Calculated properties

With r2SCAN meta-GGA, we obtain for CrFe$_{2}$NSc [#123] a formation energy per atom of -0.15 eV atom⁻¹.

With DFT (PBEsol), we obtain for Ca2RhN2 [I4/mmm] a formation energy per atom of -0.66 eV atom⁻¹.

Calculations on C$_{6}$Ta$_{5}$V [#164] with PET-OMat-S (machine-learned potential) yield a formation energy per atom of -0.60 eV atom⁻¹.

With revTPSS, we obtain for Al$_{2}$CaNi$_{3}$ [#191] (remark: doubtful: it includes the strain energy of another functional's geometry) a formation energy per atom of -0.42 eV atom⁻¹.

With MS1, we obtain for HP-LaPdSn (remark: doubtful: it includes the strain energy of another functional's geometry) a formation energy per atom of -1.03 eV atom⁻¹.

Calculations on WVN [C2/m] with DFT (PBEsol) yield a formation energy per atom of -0.60 eV atom⁻¹.

With r2SCAN+D3(BJ)-ATM, we obtain for As$_{5}$B$_{4}$In [#44] a formation energy per atom of 0.03 eV atom⁻¹.

Calculations on In2Ga3Sb5 [I-4m2] with AM05 yield a formation energy per atom of -0.10 eV atom⁻¹.

With HSE06 hybrid DFT, we obtain for AgLiMgSe$_{4}$Ti [#82] a formation energy per atom of -1.09 eV atom⁻¹.

With r2SCAN+SOC, we obtain for CHgP$_{2}$ [#14] (remark: doubtful: it includes the strain energy of another functional's geometry) a formation energy per atom of 0.57 eV atom⁻¹.

Calculations on Hf$_{3}$P$_{4}$Sc [#156] with TM yield a formation energy per atom of -1.40 eV atom⁻¹.

With PET-OMAD-S (machine-learned potential), we obtain for Ga$_{3}$PSb$_{2}$ [#156] a formation energy per atom of -0.15 eV atom⁻¹.

With r2SCAN+SOC, we obtain for Ga$_{2}$Hf$_{5}$N$_{2}$Zr [#38] a formation energy per atom of -1.14 eV atom⁻¹.

With PET-OMat-S (machine-learned potential), we obtain for LiNaPRb [#160] a formation energy per atom of -0.37 eV atom⁻¹.

Calculations on Ba$_{2}$BrClO$_{2}$Zn [#8] with DFT-LDA yield a formation energy per atom of -2.69 eV atom⁻¹.

With r2SCAN+D3(BJ), we obtain for PdPt$_{2}$Se$_{8}$Sn [#2] a formation energy per atom of -0.41 eV atom⁻¹.